{"formula": "PtS3SeZr", "sg": "P3m1, No. 156", "xc": "LDA", "calculated widest gap near the Fermi level [eV]": 0.387, "calculated gap between filled and empty levels [eV]": 0.387}
{"formula": "Ra2Si(311)", "sg": "Fm-3m, No. 225", "case": "9.7 Å thin film", "xc": "r2SCAN", "density of states within about 0.2 eV of the Fermi level [states/eV per atom]": 0.879}